{"compound": "benzaldehyde adsorbed on bare TiN(100)", "system": "non-dissociative adsorption, θ = 0.86 nm⁻²", "method": "rev-vdW-DF2", "length of the shortest adsorbate-to-surface O-Ti bond [Å]": 1.97}
{"compound": "HCHO adsorbate on a clean TiSi2(001) substrate (C54 phase)", "system": "non-dissociative adsorption, θ = 0.64 nm⁻²", "method": "RPBE", "remark": "the thin slab distorts; the surface is metastable, as it has a lower form", "length of the shortest adsorbate-to-surface O-Ti bond [Å]": 2.23}